At the HSE06 hybrid DFT level, C interstitial (C_i) near the interface, nitrided SiO2 on 4H-SiC polar faces (1.8 Å into the amorphous SiO2 from interface 1, the Si face, (0001), of 4H-SiC against nitrided SiO2, bonded to 1 C + 1 H at charge +2, bonded to 1 C + 2 Si at charge -2) (remark: one site in one model; its rebonding leaves an atom further out short of a bond; the defect moves or rebonds away from this site; not converged with the cell's size; this method missed its lab check) shows a Hubbard U of the defect level, U_eff, with q = +1 as the middle charge state of -0.16 eV.